formula, case, functional, remark, "core-level C 1s binding-energy shift (relative to C bonded to 2 H and 2 C in gaseous Ru(chd)(CO)3, after adding the adsorbate-free surface's work function) [eV]"
Ru(0001) (clean surface), "C atom (in C8H8O2Ru; bonded to 2 H and 2 C; one of 2 alike) of reacted tricarbonyl(1,3-cyclohexadiene)ruthenium (split into C8H8O2Ru (on Ru) and CO (on Ru)), at a coverage of 0.99/nm²", RPBE ΔSCF on r2SCAN+rVV10 geometries, "not checked against measurements; other products may be lower; a charge-transfer final state, so the main line may lie higher", -1.06